Computed values

| Crystal | Symmetry | Functional | Calculated minimum direct energy gap [eV] |
|---|---|---|---|
| lithium bismuth antimonide Li₉BiSb₂ | Immm | mTASK | 2.272 |